{"formula": "Au2Ti2C", "sg": "R-3m, no. 166", "xc": "PET-OMAD-S (machine-learned potential)", "elastic constant C44 [GPa]": 63.56, "Poisson's ratio (Hill average)": 0.335, "longitudinal speed of sound in a polycrystal [km/s]": 4.426, "transverse speed of sound in a polycrystal [km/s]": 2.206, "elastic Debye temperature [K]": 303.9}
{"formula": "Cd6Se5Te", "sg": "P31m, no. 157", "xc": "bond-order (force field)", "elastic constant C44 [GPa]": 12.70, "Poisson's ratio (Hill average)": 0.344, "longitudinal speed of sound in a polycrystal [km/s]": 3.301, "transverse speed of sound in a polycrystal [km/s]": 1.611, "elastic Debye temperature [K]": 176.4}
{"formula": "Rh3CoTe4Br4", "sg": "R3m, no. 160", "xc": "r2SCAN+rVV10", "elastic constant C44 [GPa]": 8.50, "energy of mixing from CoTeBr and RhTeBr in the R3m structure [meV/atom]": 4.380, "Poisson's ratio (Hill average)": 0.280}
{"formula": "SnPt4Pd4", "sg": "I4/mmm, no. 139", "xc": "SevenNet-l3i5 (machine-learned potential)", "elastic constant C44 [GPa]": 59.36, "highest zone-centre vibration of the computed cell [cm⁻¹]": 161.2, "energy of mixing from Pd8Sn and Pt8Sn in the I4/mmm structure [meV/atom]": -18.38, "Poisson's ratio (Hill average)": 0.390, "longitudinal speed of sound in a polycrystal [km/s]": 4.010, "transverse speed of sound in a polycrystal [km/s]": 1.706}
{"formula": "ZrMgN2", "sg": "R-3m, no. 166", "xc": "PBEsol", "elastic constant C44 [GPa]": 98.60, "Poisson's ratio (Hill average)": 0.217, "longitudinal speed of sound in a polycrystal [km/s]": 8.310, "transverse speed of sound in a polycrystal [km/s]": 4.996, "elastic Debye temperature [K]": 732.9}
{"formula": "Nb6MoRu", "sg": "I4/mmm", "xc": "SevenNet-0 (machine-learned potential)", "elastic constant C44 [GPa]": 9.88, "Poisson's ratio (Hill average)": 0.462, "longitudinal speed of sound in a polycrystal [km/s]": 5.122, "transverse speed of sound in a polycrystal [km/s]": 1.355, "elastic Debye temperature [K]": 177.6}
{"formula": "ZnCdGe2As4", "sg": "I-4, no. 82", "xc": "PET-OMat-S (machine-learned potential)", "elastic constant C44 [GPa]": 37.98, "Poisson's ratio (Hill average)": 0.273, "longitudinal speed of sound in a polycrystal [km/s]": 4.243, "transverse speed of sound in a polycrystal [km/s]": 2.370, "elastic Debye temperature [K]": 268.8}
{"formula": "Co7Cu3", "sg": "P-6m2", "xc": "MACE-MPA-0 (machine-learned potential)", "elastic constant C44 [GPa]": 56.24, "Poisson's ratio (Hill average)": 0.319}
{"formula": "NiHf4Si", "sg": "P4/mcc, no. 124", "xc": "PET-OMat-S (machine-learned potential)", "elastic constant C44 [GPa]": 54.05, "Poisson's ratio (Hill average)": 0.350, "longitudinal speed of sound in a polycrystal [km/s]": 3.930, "transverse speed of sound in a polycrystal [km/s]": 1.888, "elastic Debye temperature [K]": 239.5}
{"formula": "Al4Fe5W", "sg": "P4/mmm, no. 123", "xc": "r2SCAN", "remark": "doubtful: it relaxed to a cell whose proportions differ from the given one's by over 8%", "elastic constant C44 [GPa]": -47.15, "largest spin moment on one atom [μB]": 2.325}
{"formula": "TaTiWMo5", "sg": "P42/mmc", "xc": "EAM (force field)", "elastic constant C44 [GPa]": 111.0, "highest zone-centre vibration of the computed cell [cm⁻¹]": 304.4, "energy of mixing from TaW2Mo5 and TaTi2Mo5 in the P42/mmc structure [meV/atom]": 7.354, "Poisson's ratio (Hill average)": 0.308, "longitudinal speed of sound in a polycrystal [km/s]": 5.809, "transverse speed of sound in a polycrystal [km/s]": 3.057}
{"formula": "SnLa2PbO6", "sg": "R3", "xc": "MACE-MPA-0+D3(BJ) (machine-learned potential)", "elastic constant C44 [GPa]": 31.15, "highest zone-centre vibration of the computed cell [cm⁻¹]": 568.3, "Poisson's ratio (Hill average)": 0.312, "longitudinal speed of sound in a polycrystal [km/s]": 4.111, "transverse speed of sound in a polycrystal [km/s]": 2.149, "elastic Debye temperature [K]": 283.0}